DFT results

formula  space group  system  method  remark  surface energy σ [J/m²]
(100)-oriented FeNiPt₂ surface  I4̄m2, #119  5.6 Å film  r2SCAN  -  2.25
(010)-oriented AlHf₂Ni₂Sb surface  I4̄2d, #122  10.5 Å film  LDA+U  doubtful: it includes the strain energy of another functional's geometry  2.17
(100)-oriented IrSiSr surface  P4/nmm, #129  10.2 Å film  HSE06  doubtful: it includes the strain energy of another functional's geometry  1.20
NiCu  C2/m  (001) surface, 12.7 Å film  vdW-DF-cx  doubtful: it includes the strain energy of another functional's geometry  2.56
(112̄0)-oriented Hf₂N₃NbZr surface  R3m, #160  6.3 Å film  HSE06  doubtful: it includes the strain energy of another functional's geometry  2.28
(100)-oriented SeTe₄Zn₅ surface  I4̄m2, #119  6.4 Å film  r2SCAN  -  0.35
(100)-oriented CdHg₃Te₅Zn surface  Imm2, #44  4.5 Å film  HSE06  -  0.13
(100)-oriented AsAuTe surface  C2/m, #12  11.8 Å film  HSE06  doubtful: it includes the strain energy of another functional's geometry  0.25
Ba5Zn4Ga  P4/mmm  (110) surface, 8.5 Å film  r2SCAN  -  0.49
(100)-oriented Pt₅Ti surface  Cmmm, #65  3.9 Å film  PBEsol  -  2.41
(110)-oriented MnTiW₂ surface  F4̄3m, #216  8.6 Å film  PBEsol  -  3.14
(101̄0)-oriented AgPd₂Sn₂ surface  P3̄m1, #164  3.9 Å film  MS-B86bl  doubtful: it includes the strain energy of another functional's geometry  1.18
(001)-oriented S₅Sn₄ surface  I4/m, #87  8.3 Å film  PBEsol  -  0.29
(100)-oriented CuPd₆Zn₂ surface  Fmmm, #69  4.0 Å film  PBEsol  -  1.81
(110)-oriented Ba₄SrZn₅ surface  P4/mmm, #123  8.4 Å film  HSE12s  doubtful: it includes the strain energy of another functional's geometry  0.45
(110)-oriented Cu₄Mg₅Zn surface  P4/mmm, #123  8.8 Å film  WC  doubtful: it includes the strain energy of another functional's geometry  1.19
(110)-oriented Cd₄Se₅Sn surface  I4/mmm, #139  11.4 Å film  r2SCAN  -  0.27
(100)-oriented GeLaPPd surface  P4/nmm, #129  6.2 Å film  vdW-DF-cx  doubtful: it includes the strain energy of another functional's geometry  1.44
(101)-oriented BiOS₂Te surface  P4/nmm, #129  11.3 Å film  LDA  doubtful: it includes the strain energy of another functional's geometry  0.73
(010)-oriented SiV₅ surface  Cmmm, #65  6.1 Å film  r2SCAN  -  3.16
(110)-oriented CoHf₅Zn₄ surface  P4/mmm, #123  6.8 Å film  r2SCAN+rVV10  doubtful: it includes the strain energy of another functional's geometry  2.12
(100)-oriented CeO₄Sr₂ surface  Pbam, #55  6.1 Å film  r2SCAN+D3(BJ)  doubtful: it includes the strain energy of another functional's geometry  1.40
(001)-oriented Ni₂Si₄Ti₃ surface  C2/m, #12  20.4 Å film  AM05  doubtful: it includes the strain energy of another functional's geometry  1.79
(112̄0)-oriented Hg₂Te₅Zn₃ surface  R3m, #160  6.6 Å film  r2SCAN+D3(BJ)  doubtful: it includes the strain energy of another functional's geometry  0.35